Compound & Symmetry & Case & Functional & Theoretical band gap [eV] \\
\hline
CdPb3S4 & No. 123 & P4mm ordering & sX-LDA & 0.39 \\